| formula | case | method | remark | result |
|---|---|---|---|---|
| wurtzite GaN co-doped with Be (8.33% of cation sites) and Sn (8.33% of cation sites) | stress-free, one quasi-random Ga40Be4Sn4N48 cell, uniform polarization reversal through the layered hexagonal structure | r2SCAN+rVV10 | - | volume per cation at the transition state 22.43 Å^3; saddle-point c/a ratio 1.462; calculated band-gap energy (at the transition state) 1.5 eV |
| polar orthorhombic (Pca21) Hf<sub>0.5</sub>Zr<sub>0.5</sub>O<sub>2</sub> with S on 1.56% of the anion sites | stress-free, one quasi-random Hf16Zr16O63S cell, uniform polarization reversal with the polar and spacer layers swapping roles | r2SCAN+rVV10 | another path to the same state is lower | volume per cation at the transition state 35.97 Å^3; calculated band-gap energy (at the transition state) 4.3 eV |
| wurtzite ZnS with Cd on 41.7% of the cation sites | stress-free, one quasi-random Zn28Cd20S48 cell | r2SCAN+rVV10 | - | volume per cation 43.12 Å^3; c/a 1.637; average internal structural parameter u 0.3746 |
| layered hexagonal (held flat) AlN with Fe on 4.17% of the cation sites | stress-free, one quasi-random Al46Fe2N48 cell | r2SCAN+rVV10 | - | volume per cation 19.49 Å^3; c/a 1.258; net cell spin moment with initial moments aligned parallel 10 μB |
| polar orthorhombic (Pca21) ZrO2 with uncompensated vacancies on 3.12% of the O sites | (001) film at 0% biaxial strain, Zr32O62 cell, uniform polarization reversal through the tetragonal structure | r2SCAN+rVV10 | - | volume per cation at the transition state 33.95 Å^3; calculated band-gap energy (at the transition state) 1.3 eV |
| Co-substituted ZnO in the zinc blende structure, with a Co cation site fraction of 16.7% | stress-free, one quasi-random Zn40Co8O48 cell | r2SCAN+rVV10 | an electronic state is unsure | volume per cation 23.37 Å^3; net cell spin moment with initial moments aligned parallel 24.2 μB |
| polar orthorhombic (Pca21) Hf0.5Zr0.5O2 with Ba on 6.25% of the cation sites and Ta on 12.5% of the cation sites | stress-free, one quasi-random Hf13Zr13Ta4Ba2O64 cell, uniform polarization reversal through the tetragonal structure | r2SCAN+rVV10 | - | volume per cation at the transition state 34.48 Å^3; calculated band-gap energy (at the transition state) 3.8 eV |
| Pca2₁ ZrO<sub>2</sub> | clamped to the polar phase's (101) plane at +2% biaxial strain, in its own lowest orientation | r2SCAN+rVV10 | - | volume per cation 34.68 Å^3; in-plane film stress, averaged over the two in-plane directions (tensile > 0) 6.6 GPa |